A neutral O interstitial in Pb4S3Se (space group Cmmm) (32-atom cell) was studied in DSH, where its theoretical widest band gap in the vicinity of the Fermi level equals 0.582 eV and its theoretical E_gap (HOMO-LUMO) equals 0.582 eV. YCu₃Al₂ (space group Cmcm, no. 63) was studied in r2SCAN meta-GGA, where its mean density of states in a window of roughly ±0.4 eV centred on EF equals 0.387 states/eV per atom.